Relaxed structures from a DFT study of the etch step (*Si)(*SiH)Si(OH)2 + H2O(g) → (*Si)Si(OH)3 + *SiH2 (H2O breaking the Si-Si chain bond; once the site has reacted with 1 H2O) on Si(110), with one H on each top Si atom

They can include metastable forms, forms that only their symmetry keeps from distorting, and reference structures, such as a clean host or a free molecule. Many lattices were held, and may come from another functional. Learned potentials proposed many of the starting structures, and made any amorphous part.

A slab (28 H, 3 O and 60 Si atoms), relaxed in r2SCAN+rVV10 with the first 24 atoms held:
91
Lattice="11.531 0 0 0 10.8715 0 0 0 27.5" pbc="T T F"
H 0 0.874 6
H 3.844 0.874 6
H 7.687 0.874 6
H 1.922 3.203 6
H 5.766 3.203 6
H 9.609 3.203 6
H 0 6.309 6
H 3.844 6.309 6
H 7.687 6.309 6
H 1.922 8.639 6
H 5.766 8.639 6
H 9.609 8.639 6
Si 0 0 7.214
Si 3.844 0 7.214
Si 7.687 0 7.214
Si 1.922 4.077 7.214
Si 5.766 4.077 7.214
Si 9.609 4.077 7.214
Si 0 5.436 7.214
Si 3.844 5.436 7.214
Si 7.687 5.436 7.214
Si 1.922 9.513 7.214
Si 5.766 9.513 7.214
Si 9.609 9.513 7.214
Si 3.854 1.366 9.124
Si 7.681 1.363 9.133
Si 11.516 1.375 9.111
Si 1.924 2.707 9.117
Si 9.597 2.722 9.119
Si 0.004 6.793 9.121
Si 3.854 6.791 9.118
Si 7.684 6.784 9.136
Si 9.609 8.144 9.12
Si 1.928 8.153 9.122
Si 5.771 8.154 9.124
Si 5.764 2.734 9.164
Si 3.862 0.02 11.046
Si 11.509 0.025 11.021
Si 1.932 4.058 11.031
Si 9.605 4.064 11.044
Si 0.01 5.407 11.019
Si 3.841 5.428 11.03
Si 5.779 9.524 11.033
Si 9.608 9.503 11.032
Si 1.906 9.582 10.987
Si 7.701 0.002 11.053
Si 5.767 4.057 11.14
Si 7.679 5.416 11.056
Si 3.75 6.926 12.824
Si 0.012 6.796 12.898
Si 9.6 8.09 12.912
Si 5.743 8.154 12.932
Si 1.853 8.251 12.883
Si 7.719 1.306 13.016
Si 0.018 1.357 12.959
Si 3.879 1.35 12.994
Si 1.953 2.705 12.956
Si 9.625 2.704 12.964
Si 7.648 6.761 12.973
Si 5.813 2.693 13.11
H 5.068 5.101 14.48
Si 3.7 5.663 14.743
Si 1.971 4.112 14.829
Si 9.696 4.14 14.82
Si 0.072 5.467 14.819
Si 9.667 9.405 14.822
Si 7.753 5.45 14.931
Si 1.917 9.521 14.855
Si 5.762 9.454 14.876
Si 7.743 10.701 14.871
Si 3.861 10.828 14.882
Si 11.52 10.841 14.853
Si 6.188 3.709 15.269
H 9.754 3.268 16.044
H 0.054 6.329 16.039
H 3.785 6.478 15.98
H 9.707 8.541 16.041
H 1.895 8.593 16.025
H 3.858 0.826 16.099
H 11.462 0.829 16.076
H 7.98 2.542 16.097
H 1.996 3.315 16.088
H 7.866 6.361 16.109
H 5.739 8.551 16.065
H 7.855 0.503 16.189
O 7.035 2.659 16.241
O 4.886 3.8 16.331
H 4.972 3.114 17.005
H 5.255 5.39 17.51
O 5.531 6.177 18.001
H 6.375 5.934 18.393

A slab (28 H, 3 O and 60 Si atoms), relaxed in r2SCAN+rVV10 with the first 24 atoms held:
91
Lattice="11.531 0 0 0 10.8715 0 0 0 27.5" pbc="T T F"
H 0 0.874 6
H 3.844 0.874 6
H 7.687 0.874 6
H 1.922 3.203 6
H 5.766 3.203 6
H 9.609 3.203 6
H 0 6.309 6
H 3.844 6.309 6
H 7.687 6.309 6
H 1.922 8.639 6
H 5.766 8.639 6
H 9.609 8.639 6
Si 0 0 7.214
Si 3.844 0 7.214
Si 7.687 0 7.214
Si 1.922 4.077 7.214
Si 5.766 4.077 7.214
Si 9.609 4.077 7.214
Si 0 5.436 7.214
Si 3.844 5.436 7.214
Si 7.687 5.436 7.214
Si 1.922 9.513 7.214
Si 5.766 9.513 7.214
Si 9.609 9.513 7.214
Si 3.853 1.365 9.124
Si 7.68 1.363 9.132
Si 11.515 1.376 9.112
Si 1.924 2.708 9.119
Si 9.596 2.723 9.118
Si 0.006 6.792 9.12
Si 3.854 6.788 9.122
Si 7.684 6.785 9.136
Si 9.611 8.142 9.117
Si 1.929 8.152 9.122
Si 5.77 8.153 9.125
Si 5.763 2.735 9.164
Si 3.859 0.021 11.047
Si 11.509 0.028 11.023
Si 1.934 4.06 11.035
Si 9.606 4.065 11.043
Si 0.011 5.406 11.017
Si 3.843 5.43 11.04
Si 5.776 9.524 11.033
Si 9.61 9.5 11.027
Si 1.905 9.581 10.987
Si 7.704 10.867 11.045
Si 5.769 4.054 11.142
Si 7.678 5.415 11.057
Si 3.741 6.923 12.843
Si 0.006 6.794 12.894
Si 9.594 8.087 12.906
Si 1.848 8.249 12.882
Si 5.736 8.152 12.932
Si 7.728 1.299 13.003
Si 0.022 1.361 12.964
Si 3.879 1.351 12.994
Si 1.955 2.712 12.965
Si 9.626 2.708 12.965
Si 7.641 6.76 12.975
Si 5.825 2.677 13.102
H 5.035 4.996 14.317
Si 3.735 5.615 14.741
Si 1.96 4.117 14.845
Si 9.68 4.15 14.822
Si 0.061 5.472 14.819
Si 9.67 9.401 14.816
Si 7.72 5.441 14.931
Si 1.918 9.519 14.852
Si 5.759 9.469 14.865
Si 7.748 10.7 14.861
Si 3.853 10.836 14.886
Si 11.521 10.838 14.854
Si 6.153 3.695 15.263
H 9.74 3.274 16.044
H 0.039 6.344 16.032
H 3.95 6.411 15.975
H 9.71 8.534 16.032
H 1.899 8.585 16.02
H 3.849 0.826 16.105
H 11.454 0.821 16.08
H 7.988 2.582 16.087
H 1.972 3.31 16.097
H 7.818 6.344 16.121
H 5.747 8.573 16.061
H 7.862 0.509 16.177
O 4.823 3.776 16.237
O 7.042 2.669 16.253
H 4.846 3.191 17.028
H 6.145 1.951 17.731
O 5.294 1.932 18.207
H 5.492 2.196 19.11

A slab (28 H, 3 O and 60 Si atoms), relaxed in r2SCAN+rVV10 with the first 24 atoms held:
91
Lattice="11.531 0 0 0 10.8715 0 0 0 27.5" pbc="T T F"
H 0 0.874 6
H 3.844 0.874 6
H 7.687 0.874 6
H 1.922 3.203 6
H 5.766 3.203 6
H 9.609 3.203 6
H 0 6.309 6
H 3.844 6.309 6
H 7.687 6.309 6
H 1.922 8.639 6
H 5.766 8.639 6
H 9.609 8.639 6
Si 0 0 7.214
Si 3.844 0 7.214
Si 7.687 0 7.214
Si 1.922 4.077 7.214
Si 5.766 4.077 7.214
Si 9.609 4.077 7.214
Si 0 5.436 7.214
Si 3.844 5.436 7.214
Si 7.687 5.436 7.214
Si 1.922 9.513 7.214
Si 5.766 9.513 7.214
Si 9.609 9.513 7.214
Si 3.854 1.367 9.12
Si 7.681 1.362 9.135
Si 11.514 1.377 9.111
Si 1.923 2.707 9.117
Si 9.595 2.724 9.125
Si 0.003 6.791 9.119
Si 3.854 6.79 9.122
Si 7.686 6.783 9.137
Si 9.61 8.144 9.118
Si 1.927 8.151 9.12
Si 5.773 8.153 9.125
Si 5.765 2.734 9.16
Si 3.861 0.018 11.039
Si 11.508 0.032 11.025
Si 1.93 4.059 11.031
Si 0.005 5.402 11.013
Si 3.842 5.425 11.035
Si 5.782 9.526 11.034
Si 9.609 9.506 11.026
Si 1.905 9.584 10.982
Si 7.705 0.007 11.06
Si 5.769 4.054 11.135
Si 9.604 4.057 11.061
Si 7.682 5.413 11.057
Si 3.745 6.915 12.838
Si 0.008 6.791 12.887
Si 5.742 8.139 12.922
Si 9.599 8.09 12.9
Si 1.849 8.238 12.865
Si 7.724 1.313 13.025
Si 0.012 1.365 12.966
Si 3.876 1.362 12.975
Si 1.947 2.713 12.963
Si 9.623 2.721 13.006
Si 7.654 6.755 12.976
Si 5.816 2.692 13.1
H 5.05 5.029 14.399
Si 3.725 5.631 14.75
Si 1.96 4.121 14.839
Si 0.061 5.477 14.811
Si 9.663 9.399 14.815
Si 1.899 9.501 14.834
Si 3.84 10.804 14.832
Si 9.694 4.137 14.889
Si 7.748 5.449 14.937
Si 5.764 9.457 14.853
Si 7.743 10.704 14.875
Si 11.515 10.837 14.852
Si 6.199 3.699 15.254
H 0.079 6.365 16.014
H 3.887 6.436 15.987
H 9.71 8.53 16.03
H 1.907 8.581 16.012
H 3.784 0.8 16.059
H 11.472 0.809 16.087
O 7.24 2.697 16.063
H 1.979 3.312 16.092
H 9.822 3.306 16.118
H 7.793 6.369 16.116
H 5.721 8.575 16.061
H 7.848 0.45 16.221
O 4.901 3.766 16.3
H 6.841 2.089 16.706
H 5.015 3.219 17.091
H 4.928 0.86 17.415
O 5.517 1.44 17.921
H 5.73 0.967 18.731

A slab (28 H, 3 O and 60 Si atoms), relaxed in r2SCAN+rVV10 with the first 24 atoms held:
91
Lattice="11.531 0 0 0 10.8715 0 0 0 27.5" pbc="T T F"
H 0 0.874 6
H 3.844 0.874 6
H 7.687 0.874 6
H 1.922 3.203 6
H 5.766 3.203 6
H 9.609 3.203 6
H 0 6.309 6
H 3.844 6.309 6
H 7.687 6.309 6
H 1.922 8.639 6
H 5.766 8.639 6
H 9.609 8.639 6
Si 0 0 7.214
Si 3.844 0 7.214
Si 7.687 0 7.214
Si 1.922 4.077 7.214
Si 5.766 4.077 7.214
Si 9.609 4.077 7.214
Si 0 5.436 7.214
Si 3.844 5.436 7.214
Si 7.687 5.436 7.214
Si 1.922 9.513 7.214
Si 5.766 9.513 7.214
Si 9.609 9.513 7.214
Si 3.843 1.362 9.126
Si 7.683 1.36 9.125
Si 11.525 1.37 9.117
Si 1.924 2.717 9.129
Si 5.761 2.721 9.135
Si 9.602 2.719 9.117
Si 0.01 6.789 9.12
Si 3.847 6.784 9.144
Si 7.684 6.802 9.124
Si 9.621 8.142 9.114
Si 1.926 8.153 9.129
Si 5.759 8.153 9.123
Si 11.521 0.03 11.04
Si 9.602 4.086 11.025
Si 0.012 5.422 11.03
Si 7.681 5.437 11.037
Si 1.903 9.544 11.026
Si 5.75 9.52 11.032
Si 9.622 9.497 11.023
Si 7.701 10.832 11.013
Si 3.833 0.016 11.051
Si 1.931 4.068 11.054
Si 5.778 4.067 11.073
Si 3.845 5.426 11.08
Si 7.743 1.271 12.942
Si 0.016 1.419 12.948
Si 5.841 2.628 12.944
Si 9.597 2.721 12.93
Si 0.003 6.791 12.929
Si 9.603 8.105 12.915
Si 1.889 8.207 12.944
Si 5.733 8.164 12.944
Si 3.864 1.363 12.983
Si 1.963 2.762 13.01
Si 3.803 6.836 12.967
Si 7.639 6.792 12.953
Si 11.494 0.038 14.824
Si 9.543 4.144 14.792
Si 11.469 5.438 14.837
Si 9.662 9.446 14.811
Si 7.736 10.74 14.846
Si 1.886 4.149 14.922
Si 7.575 5.444 14.875
Si 5.754 9.495 14.867
Si 1.887 9.6 14.852
Si 3.852 10.869 14.888
Si 6.106 3.601 15.059
Si 3.368 5.954 15.1
O 4.582 3.512 15.647
H 2.513 7.016 15.692
H 9.584 3.267 16.018
H 4.567 5.955 15.976
H 11.414 6.317 16.046
H 9.716 8.592 16.037
H 7.848 0.615 16.124
H 3.859 0.846 16.115
H 11.433 0.876 16.062
H 7.646 6.279 16.114
H 5.747 8.6 16.064
H 1.788 8.825 16.119
H 1.84 3.303 16.15
O 6.89 2.739 16.257
H 7.857 2.752 16.253
H 4.519 3.491 16.631
H 5.853 2.838 17.905
O 5.002 3.114 18.286
H 5.21 3.842 18.879

A slab (28 H, 3 O and 60 Si atoms), relaxed in r2SCAN+rVV10 with the first 24 atoms held:
91
Lattice="11.531 0 0 0 10.8715 0 0 0 27.5" pbc="T T F"
H 0 0.874 6
H 3.844 0.874 6
H 7.687 0.874 6
H 1.922 3.203 6
H 5.766 3.203 6
H 9.609 3.203 6
H 0 6.309 6
H 3.844 6.309 6
H 7.687 6.309 6
H 1.922 8.639 6
H 5.766 8.639 6
H 9.609 8.639 6
Si 0 0 7.214
Si 3.844 0 7.214
Si 7.687 0 7.214
Si 1.922 4.077 7.214
Si 5.766 4.077 7.214
Si 9.609 4.077 7.214
Si 0 5.436 7.214
Si 3.844 5.436 7.214
Si 7.687 5.436 7.214
Si 1.922 9.513 7.214
Si 5.766 9.513 7.214
Si 9.609 9.513 7.214
Si 3.854 1.365 9.124
Si 7.68 1.364 9.131
Si 11.515 1.377 9.111
Si 1.924 2.708 9.119
Si 9.596 2.723 9.119
Si 0.006 6.792 9.12
Si 3.854 6.788 9.122
Si 7.684 6.785 9.136
Si 9.611 8.142 9.118
Si 1.928 8.153 9.122
Si 5.771 8.154 9.124
Si 5.763 2.735 9.164
Si 3.859 0.021 11.047
Si 11.509 0.029 11.023
Si 1.934 4.06 11.034
Si 9.606 4.066 11.042
Si 0.011 5.407 11.017
Si 3.843 5.431 11.039
Si 5.776 9.524 11.033
Si 9.61 9.501 11.027
Si 1.905 9.582 10.987
Si 7.703 10.868 11.044
Si 5.769 4.054 11.143
Si 7.678 5.416 11.056
Si 3.741 6.923 12.841
Si 0.007 6.796 12.894
Si 9.594 8.089 12.906
Si 5.736 8.152 12.931
Si 1.848 8.251 12.882
Si 3.878 1.35 12.995
Si 7.727 1.3 13.003
Si 0.021 1.362 12.963
Si 1.955 2.712 12.964
Si 9.626 2.709 12.964
Si 7.642 6.761 12.974
Si 5.823 2.678 13.103
H 5.042 5.009 14.32
Si 3.736 5.618 14.741
Si 1.961 4.119 14.843
Si 9.681 4.15 14.821
Si 0.062 5.473 14.818
Si 9.669 9.404 14.816
Si 7.721 5.442 14.93
Si 1.918 9.52 14.852
Si 5.76 9.468 14.864
Si 7.747 10.702 14.86
Si 3.855 10.836 14.888
Si 11.521 10.84 14.853
Si 6.15 3.7 15.262
H 9.743 3.274 16.043
H 0.039 6.343 16.032
H 3.946 6.418 15.973
H 9.71 8.536 16.033
H 1.896 8.587 16.02
H 3.853 0.827 16.107
H 11.455 0.822 16.08
H 7.978 2.574 16.082
H 1.973 3.313 16.097
H 7.819 6.343 16.12
H 5.751 8.57 16.058
H 7.861 0.514 16.175
O 4.819 3.787 16.235
O 7.034 2.673 16.255
H 4.847 3.214 17.036
H 6.144 2 17.766
O 5.298 2.004 18.25
H 5.504 2.326 19.132
